α-manganese(II) orthogermanate by Boltzmann equation in r2SCAN+U (remark: without scattering by spins) -> ratio of the best direction's lattice thermal conductivity to the worst's at 300 K by the Boltzmann equation in r2SCAN+U 2.03, lattice thermal conductivity in r2SCAN+U at 300 K in the worst direction 2.31 W/(m K), mean lattice thermal conductivity at 300 K by the Boltzmann equation in r2SCAN+U 3.81 W/(m K)
V₂TiO₆ (Cm, no. 8) by Boltzmann equation in r2SCAN+U (remark: without scattering by spins) -> ratio of the best direction's lattice thermal conductivity to the worst's at 300 K by the Boltzmann equation in r2SCAN+U 1.77, lattice thermal conductivity in its worst direction at 300 K by the Boltzmann equation in r2SCAN+U 6.24 W/(m K), mean lattice thermal conductivity in r2SCAN+U at 300 K 8.89 W/(m K)
O'3-sodium nickel dioxide (C2/m, no. 12) by Boltzmann equation in r2SCAN+U (remark: without scattering by spins) -> ratio of the best direction's lattice thermal conductivity to the worst's at 300 K by the Boltzmann equation in r2SCAN+U 3.62, lattice thermal conductivity in its worst direction at 300 K by the Boltzmann equation in r2SCAN+U 8.35 W/(m K), mean lattice thermal conductivity in r2SCAN+U at 300 K 17.29 W/(m K)
chromium orthoniobate (C2/m, no. 12) by Boltzmann equation in r2SCAN+U (remark: without scattering by spins) -> ratio of the best direction's lattice thermal conductivity to the worst's at 300 K by the Boltzmann equation in r2SCAN+U 1.65, lattice thermal conductivity in its worst direction at 300 K by the Boltzmann equation in r2SCAN+U 17.28 W/(m K), mean lattice thermal conductivity in r2SCAN+U at 300 K 21.57 W/(m K)
Bi2Fe2Al2O9 (Pbam) by Boltzmann equation in r2SCAN+U (remark: without scattering by spins) -> ratio of the best direction's lattice thermal conductivity to the worst's at 300 K by the Boltzmann equation in r2SCAN+U 1.37, lattice thermal conductivity in its worst direction at 300 K by the Boltzmann equation in r2SCAN+U 4.92 W/(m K), mean lattice thermal conductivity at 300 K by the Boltzmann equation in r2SCAN+U 5.87 W/(m K)
Zr2MoO6 (P-1) by Boltzmann equation in r2SCAN+U (remark: without scattering by spins) -> ratio of the best direction's lattice thermal conductivity to the worst's at 300 K by the Boltzmann equation in r2SCAN+U 1.76, lattice thermal conductivity in its worst direction at 300 K by the Boltzmann equation in r2SCAN+U 13.13 W/(m K), mean lattice thermal conductivity in r2SCAN+U at 300 K 17.7 W/(m K)
HfVO4 (C2/m) by Boltzmann equation in r2SCAN+U (remark: without scattering by spins) -> ratio of the best direction's lattice thermal conductivity to the worst's at 300 K by the Boltzmann equation in r2SCAN+U 1.76, lattice thermal conductivity in its worst direction at 300 K by the Boltzmann equation in r2SCAN+U 5.57 W/(m K), mean lattice thermal conductivity at 300 K by the Boltzmann equation in r2SCAN+U 7.47 W/(m K), mean lattice thermal conductivity in r2SCAN+U at 300 K in grains of 50 nm 3.9 W/(m K)
cobaltous chromate (Cmcm, no. 63) by Boltzmann equation in r2SCAN+U (remark: without scattering by spins) -> ratio of the best direction's lattice thermal conductivity to the worst's at 300 K by the Boltzmann equation in r2SCAN+U 1.44, lattice thermal conductivity in its worst direction at 300 K by the Boltzmann equation in r2SCAN+U 7.40 W/(m K), mean lattice thermal conductivity in r2SCAN+U at 300 K 8.53 W/(m K)
CrGaMgO₄ (P4₁22, no. 91) by Boltzmann equation in r2SCAN+U (remark: without scattering by spins) -> ratio of the best direction's lattice thermal conductivity to the worst's at 300 K by the Boltzmann equation in r2SCAN+U 1.01, lattice thermal conductivity in its worst direction at 300 K by the Boltzmann equation in r2SCAN+U 48.00 W/(m K), mean lattice thermal conductivity in r2SCAN+U at 300 K 48.18 W/(m K)
spinel cadmium iron oxide by Boltzmann equation in r2SCAN+U (remark: without scattering by spins) -> ratio of the best direction's lattice thermal conductivity to the worst's at 300 K by the Boltzmann equation in r2SCAN+U 1.00, lattice thermal conductivity in its worst direction at 300 K by the Boltzmann equation in r2SCAN+U 10.10 W/(m K), mean lattice thermal conductivity at 300 K by the Boltzmann equation in r2SCAN+U 10.10 W/(m K)
GaMoO3 (C2/c) by Boltzmann equation in r2SCAN+U (remark: without scattering by spins) -> ratio of the best direction's lattice thermal conductivity to the worst's at 300 K by the Boltzmann equation in r2SCAN+U 1.48, lattice thermal conductivity in its worst direction at 300 K by the Boltzmann equation in r2SCAN+U 11.83 W/(m K), mean lattice thermal conductivity in r2SCAN+U at 300 K 14.49 W/(m K)
SrMgNiP₂O₈ (P-1, no. 2) by Boltzmann equation in r2SCAN+U (remark: without scattering by spins) -> ratio of the best direction's lattice thermal conductivity to the worst's at 300 K by the Boltzmann equation in r2SCAN+U 1.35, lattice thermal conductivity in r2SCAN+U at 300 K in the worst direction 2.45 W/(m K), mean lattice thermal conductivity at 300 K by the Boltzmann equation in r2SCAN+U 2.75 W/(m K)
crednerite MnCuO₂ by Boltzmann equation in r2SCAN+U (remark: without scattering by spins) -> ratio of the best direction's lattice thermal conductivity to the worst's at 300 K by the Boltzmann equation in r2SCAN+U 2.99, lattice thermal conductivity in its worst direction at 300 K by the Boltzmann equation in r2SCAN+U 10.43 W/(m K), mean lattice thermal conductivity at 300 K by the Boltzmann equation in r2SCAN+U 23.55 W/(m K), mean lattice thermal conductivity in r2SCAN+U at 300 K in grains of 20 nm 7.48 W/(m K)
double perovskite CoSr₂TeO₆ by Boltzmann equation in r2SCAN+U (remark: without scattering by spins) -> ratio of the best direction's lattice thermal conductivity to the worst's at 300 K by the Boltzmann equation in r2SCAN+U 1.15, lattice thermal conductivity in its worst direction at 300 K by the Boltzmann equation in r2SCAN+U 2.45 W/(m K), mean lattice thermal conductivity in r2SCAN+U at 300 K 2.60 W/(m K)
mcbirneyite (copper(II) orthovanadate) by Boltzmann equation in r2SCAN+U (remark: without scattering by spins) -> ratio of the best direction's lattice thermal conductivity to the worst's at 300 K by the Boltzmann equation in r2SCAN+U 2.88, lattice thermal conductivity in its worst direction at 300 K by the Boltzmann equation in r2SCAN+U 1.46 W/(m K), mean lattice thermal conductivity at 300 K by the Boltzmann equation in r2SCAN+U 2.91 W/(m K), mean lattice thermal conductivity in r2SCAN+U at 300 K in grains of 50 nm 2.2 W/(m K)
Ni₇P₆O₂₄ (P-1, no. 2) by Boltzmann equation in r2SCAN+U (remark: without scattering by electrons or spins; metallic, and in good metals electrons carry most of the heat; the lattice part leaves out scattering by electrons, so may be too high) -> ratio of the best direction's lattice thermal conductivity to the worst's at 300 K by the Boltzmann equation in r2SCAN+U 1.41, lattice thermal conductivity in its worst direction at 300 K by the Boltzmann equation in r2SCAN+U 2.06 W/(m K), mean lattice thermal conductivity at 300 K by the Boltzmann equation in r2SCAN+U 2.48 W/(m K), mean lattice thermal conductivity in r2SCAN+U at 300 K in grains of 20 nm 1.61 W/(m K)
NiCaSi₂O₆ (C2/c, no. 15) by Boltzmann equation in r2SCAN+U (remark: without scattering by spins) -> ratio of the best direction's lattice thermal conductivity to the worst's at 300 K by the Boltzmann equation in r2SCAN+U 1.76, lattice thermal conductivity in its worst direction at 300 K by the Boltzmann equation in r2SCAN+U 5.97 W/(m K), mean lattice thermal conductivity in r2SCAN+U at 300 K 7.80 W/(m K)
spinel CoCr2O4 (Fd-3m) by Boltzmann equation in r2SCAN+U (remark: without scattering by spins) -> ratio of the best direction's lattice thermal conductivity to the worst's at 300 K by the Boltzmann equation in r2SCAN+U 1.00, lattice thermal conductivity in its worst direction at 300 K by the Boltzmann equation in r2SCAN+U 54.15 W/(m K), mean lattice thermal conductivity at 300 K by the Boltzmann equation in r2SCAN+U 54.15 W/(m K), mean lattice thermal conductivity in r2SCAN+U at 300 K in grains of 50 nm 15.4 W/(m K)
MoVCrO₇ (P-1, no. 2) by Boltzmann equation in r2SCAN+U (remark: without scattering by spins) -> ratio of the best direction's lattice thermal conductivity to the worst's at 300 K by the Boltzmann equation in r2SCAN+U 1.51, lattice thermal conductivity in its worst direction at 300 K by the Boltzmann equation in r2SCAN+U 2.06 W/(m K), mean lattice thermal conductivity at 300 K by the Boltzmann equation in r2SCAN+U 2.48 W/(m K)
NaVHAs₂O₈ (Pc, no. 7) by Boltzmann equation in r2SCAN+U (remark: without scattering by spins) -> ratio of the best direction's lattice thermal conductivity to the worst's at 300 K by the Boltzmann equation in r2SCAN+U 1.84, lattice thermal conductivity in its worst direction at 300 K by the Boltzmann equation in r2SCAN+U 1.67 W/(m K), mean lattice thermal conductivity in r2SCAN+U at 300 K 2.29 W/(m K)